Simulation summary

| crystal | space group | case | functional | remark | result |
|---|---|---|---|---|---|
| the gas-phase ion-pair formation e⁻ + CF3Br → CF3⁺ + Br⁻ + e⁻ | - | - | PBE0-D3(BJ)//ωB97X-D3(BJ) | not checked against measurements | thermochemical threshold Eth(0 K) 8.73 eV |
| 3C-silicon carbide | - | palladium at the carbon position (Pd(C)), with the pure elements as reservoirs | rev-vdW-DF2 with HSE06 band edges | not converged with the cell's size; not checked against measurements | formation energy (EF = Eg/2) 3.51 eV; favoured charge state with the Fermi energy at the middle of the band gap 2 e |
| Al-doped wurtzite ZnO with Al on 8.33% of cation sites and charge-compensating vacancies on 4.17% of cation sites | - | stress-free, one quasi-random Zn42Al4O48 cell | r2SCAN+rVV10 | - | mean BEC of Zn perpendicular to c 2.06 e; average Born effective charge of Zn, ∥ c 2.10 e; mean BEC of Al perpendicular to c 2.62 e; average Born effective charge of Al, ∥ c 2.76 e; mean BEC of O perpendicular to c -2.02 e; average Born effective charge of O, ∥ c -2.07 e |
| 6R-calcium disilicide | - | r2SCAN structure | LAK + Boltzmann transport with a constant relaxation time | the same calculation in r2SCAN missed its lab check on Hall coefficients for a constant mean free path; so anisotropic that a polycrystal's value can lie far from the mean | low-field ordinary Hall constant at 295 K for a field applied along the a direction (positive if hole-like) 16.3 ×10⁻¹⁰ m³/C; low-field ordinary RH (295 K, H ∥ c) -10.9 ×10⁻¹⁰ m³/C; ordinary RH at 295 K (low-field limit, directional average, negative if electron-like) 7.25 ×10⁻¹⁰ m³/C |
| F–P bond cleavage in adsorbed PF, leaving F* and P*, on IrAl(110) with mixed Al/Ir termination | - | - | optB88-vdW//rev-vdW-DF2 | not checked against measurements; an adsorbate has partly split | reaction energy E_rxn, non-interacting separate adsorbates 0.02 eV |
| gas-phase reaction BH3 + NH3 → BH2(NH2) + H2 | - | - | ωB97M(2)//PBE0-D3(BJ) | not checked against measurements; the barrier from the reactants' complex may be much higher | enthalpy of activation at 298 K (one step, relative to separated reactants) 32.9 kJ mol⁻¹ |
| As2 Cs1 Ru2 | I4/mmm | r2SCAN structure | LAK | - | resistivity–mean free path product for transport along a, constant-λ approximation 16.5 ×10⁻¹⁶ Ω m²; c-axis ρ₀λ figure of merit in the constant-mean-free-path approximation 77.5 ×10⁻¹⁶ Ω m²; ρ·λ (constant-MFP model, with ρ taken as 3/Tr σ) 22.4 ×10⁻¹⁶ Ω m² |
| ZrO2 with the monoclinic P21/c structure, Ga acceptors on 6.25% of the cation sublattice, O-site vacancies (1.56%) providing charge compensation | - | clamped to the polar phase's (001) plane at -3% biaxial strain, in its own lowest orientation, one quasi-random Zr30Ga2O63 cell | LDA | not checked against measurements | shortest lattice parameter of the pseudocubic cell 4.857 Å; length of the middle pseudocubic axis 5.041 Å; max(apc, bpc, cpc) 5.369 Å |